Computed values

According to PBE0-D3(BJ), gaseous [IrCl(PF3)2]2 has a shortest Ir-Cl distance (centre to ligand) of 2.379 Å, a longest Ir-Cl distance (centre to ligand) of 2.390 Å, a Ir-P distance (centre to ligand) of 2.127 Å, an intrinsic atomic orbital charge on the central Ir of -0.10 e, a Bader charge on the central Ir of 0.10 e and a distance between the two central atoms of 3.029 Å.